DFT results

At the r2SCAN+rVV10 level, HgGaAlSe4 [I-4] shows a number of 5d electrons per mercury atom in filled states of 10, a centre of gravity of the occupied Hg 5d states with respect to the top of the valence band of -6.19 eV, a number of 4s electrons per gallium atom in filled states of 1.0, a centre of gravity of the occupied Ga 4s states with respect to the top of the valence band of -6.93 eV, a number of 4p electrons per gallium atom in filled states of 1.7 and a number of 3p electrons per aluminum atom in filled states of 1.7. At the r²SCAN level, α-CdSO4 [Pmn2_1, #31] shows a number of 4d electrons per cadmium atom in filled states of 10, a centre of gravity of the occupied Cd 4d states with respect to the top of the valence band of -5.99 eV, a number of 3p electrons per sulfur atom in filled states of 1.2, a centre of gravity of the occupied S 3p states with respect to the top of the valence band of -6.05 eV, a number of 2p electrons per oxygen atom in filled states of 5.0 and a centre of gravity of the occupied O 2p states with respect to the top of the valence band of -2.89 eV. According to r²SCAN, Ni4GaSi [Pmc21] has a number of 3d electrons per nickel atom in filled states of 8.9, a barycentre of the filled part of the Ni 3d band referenced to the Fermi energy of -2.12 eV, a number of 4s electrons per gallium atom in filled states of 1.2, a barycentre of the filled part of the Ga 4s band referenced to the Fermi energy of -7.67 eV, a number of 4p electrons per gallium atom in filled states of 2.6 and a barycentre of the filled part of the Ga 4p band referenced to the Fermi energy of -4.29 eV. According to r²SCAN, Au4 Ge1 In1 Sb2 [Fmmm, #69] has a number of 5d electrons per gold atom in filled states of 9.6, a barycentre of the filled part of the Au 5d band referenced to the Fermi energy of -4.83 eV, a number of 5s electrons per indium atom in filled states of 1.6, a barycentre of the filled part of the In 5s band referenced to the Fermi energy of -5.10 eV, a number of 5p electrons per indium atom in filled states of 1.9 and a barycentre of the filled part of the In 5p band referenced to the Fermi energy of -3.73 eV. At the r²SCAN level, Co3 Cu1 Sb12 [R-3, #148] shows a number of 3d electrons per cobalt atom in filled states of 8.0, a barycentre of the filled part of the Co 3d band referenced to the Fermi energy of -2.07 eV, a number of 3d electrons per copper atom in filled states of 9.7, a barycentre of the filled part of the Cu 3d band referenced to the Fermi energy of -4.00 eV, a number of 5s electrons per antimony atom in filled states of 1.7 and a barycentre of the filled part of the Sb 5s band referenced to the Fermi energy of -9.63 eV. According to r2SCAN+rVV10, Ag4 Hf1 Te4 [I-42m, #121] has a number of 5p electrons per tellurium atom in filled states of 4.6 and a centre of gravity of the occupied Te 5p states with respect to the top of the valence band of -2.55 eV. According to r²SCAN, Ga3 Mn1 Nb2 [R-3m, #166] has a number of 4d electrons per niobium atom in filled states of 4.3, a barycentre of the filled part of the Nb 4d band referenced to the Fermi energy of -2.02 eV, a number of 3d electrons per manganese atom in filled states of 5.7, a barycentre of the filled part of the Mn 3d band referenced to the Fermi energy of -2.61 eV, a number of 4s electrons per gallium atom in filled states of 0.9 and a barycentre of the filled part of the Ga 4s band referenced to the Fermi energy of -7.68 eV. According to r²SCAN, InGa2SnS6 [C2/c] has a number of 5s electrons per indium atom in filled states of 0.9, a barycentre of the filled part of the In 5s band referenced to the Fermi energy of -7.30 eV, a number of 5p electrons per indium atom in filled states of 1.5, a number of 4s electrons per gallium atom in filled states of 0.9, a barycentre of the filled part of the Ga 4s band referenced to the Fermi energy of -8.96 eV and a number of 4p electrons per gallium atom in filled states of 1.7. According to r²SCAN, La5 Rh1 Si2 [Pnma, #62] has a number of 3p electrons per silicon atom in filled states of 3.0 and a barycentre of the filled part of the Si 3p band referenced to the Fermi energy of -1.55 eV. At the r2SCAN+rVV10 level, C18H14N2O2 [P-1] shows a number of 2p electrons per nitrogen atom in filled states of 3.5 and a centre of gravity of the occupied N 2p states with respect to the top of the valence band of -6.11 eV. According to r2SCAN+U, Co1 La2 O6 Sn1 [C2/m, #12] has a number of 5d electrons per lanthanum atom in filled states of 1.2, a centre of gravity of the occupied La 5d states with respect to the top of the valence band of -3.21 eV, a number of 4f electrons per lanthanum atom in filled states of 0.2, a centre of gravity of the occupied La 4f states with respect to the top of the valence band of -2.42 eV, a number of 3d electrons per cobalt atom in filled states of 7.2 and a centre of gravity of the occupied Co 3d states with respect to the top of the valence band of -2.50 eV. At the r²SCAN level, Au6SnBi [Pmm2] shows a number of 5d electrons per gold atom in filled states of 9.7, a barycentre of the filled part of the Au 5d band referenced to the Fermi energy of -4.48 eV, a number of 5s electrons per tin atom in filled states of 1.8, a barycentre of the filled part of the Sn 5s band referenced to the Fermi energy of -6.95 eV, a number of 5p electrons per tin atom in filled states of 2.7 and a barycentre of the filled part of the Sn 5p band referenced to the Fermi energy of -3.80 eV. According to r²SCAN, Cr1 Pt6 Rh5 [Immm, #71] has a number of 3d electrons per chromium atom in filled states of 4.9, a barycentre of the filled part of the Cr 3d band referenced to the Fermi energy of -2.31 eV, a number of 4d electrons per rhodium atom in filled states of 8.2, a barycentre of the filled part of the Rh 4d band referenced to the Fermi energy of -2.78 eV, a number of 5d electrons per platinum atom in filled states of 8.9 and a barycentre of the filled part of the Pt 5d band referenced to the Fermi energy of -3.87 eV. At the r²SCAN level, Fe2WAl [Fm-3m] shows a number of 3d electrons per iron atom in filled states of 6.9, a barycentre of the filled part of the Fe 3d band referenced to the Fermi energy of -2.48 eV, a number of 5d electrons per tungsten atom in filled states of 5.0, a barycentre of the filled part of the W 5d band referenced to the Fermi energy of -3.38 eV, a number of 3p electrons per aluminum atom in filled states of 2.6 and a barycentre of the filled part of the Al 3p band referenced to the Fermi energy of -4.04 eV. At the r²SCAN level, Zr5SiSb2 [I4/mcm] shows a number of 5p electrons per antimony atom in filled states of 3.6 and a barycentre of the filled part of the Sb 5p band referenced to the Fermi energy of -3.70 eV. According to r2SCAN+rVV10, At2 Au1 K5 O2 [Pbam, #55] has a number of 6p electrons per astatine atom in filled states of 5.6 and a centre of gravity of the occupied At 6p states with respect to the top of the valence band of -3.03 eV. At the r²SCAN level, Ta2Ru5CuB2 [P4/mbm] shows a number of 2p electrons per boron atom in filled states of 2.5 and a barycentre of the filled part of the B 2p band referenced to the Fermi energy of -4.63 eV. At the r2SCAN+U level, GeVO(PO4) [P-1] shows a number of 3p electrons per phosphorus atom in filled states of 1.0, a centre of gravity of the occupied P 3p states with respect to the top of the valence band of -7.10 eV, a number of 2p electrons per oxygen atom in filled states of 5.0 and a centre of gravity of the occupied O 2p states with respect to the top of the valence band of -4.77 eV. According to r2SCAN+rVV10, Mo1 Nb2 Se6 [C2/m, #12] has a number of 4d electrons per niobium atom in filled states of 4.0, a number of 4d electrons per molybdenum atom in filled states of 5.3, a barycentre of the filled part of the Mo 4d band referenced to the Fermi energy of -2.66 eV, a number of 4p electrons per selenium atom in filled states of 4.3 and a barycentre of the filled part of the Se 4p band referenced to the Fermi energy of -3.17 eV. At the r²SCAN level, SrAl2Sb2O7 [R32] shows a number of 2p electrons per oxygen atom in filled states of 5.2 and a centre of gravity of the occupied O 2p states with respect to the top of the valence band of -2.58 eV. According to r²SCAN, Ca2 P3 Rh3 [Pmmn, #59] has a number of 4d electrons per rhodium atom in filled states of 8.4, a barycentre of the filled part of the Rh 4d band referenced to the Fermi energy of -3.17 eV, a number of 3p electrons per phosphorus atom in filled states of 3.8 and a barycentre of the filled part of the P 3p band referenced to the Fermi energy of -4.63 eV. At the r²SCAN level, Ba1 Cu1 Ni1 Sb2 [I-4m2, #119] shows a number of 5p electrons per barium atom in filled states of 6.0, a barycentre of the filled part of the Ba 5p band referenced to the Fermi energy of -13.68 eV, a number of 3d electrons per nickel atom in filled states of 9.0, a barycentre of the filled part of the Ni 3d band referenced to the Fermi energy of -1.58 eV, a number of 3d electrons per copper atom in filled states of 9.8 and a barycentre of the filled part of the Cu 3d band referenced to the Fermi energy of -3.34 eV. According to r²SCAN, Co1 Cu1 Sc3 [Fmmm, #69] has a number of 3d electrons per scandium atom in filled states of 1.9, a barycentre of the filled part of the Sc 3d band referenced to the Fermi energy of -1.61 eV, a number of 3d electrons per cobalt atom in filled states of 8.0, a barycentre of the filled part of the Co 3d band referenced to the Fermi energy of -1.79 eV, a number of 3d electrons per copper atom in filled states of 9.7 and a barycentre of the filled part of the Cu 3d band referenced to the Fermi energy of -3.22 eV. According to r²SCAN, CrAu14Sb [Amm2] has a number of 5p electrons per antimony atom in filled states of 3.5 and a barycentre of the filled part of the Sb 5p band referenced to the Fermi energy of -4.43 eV.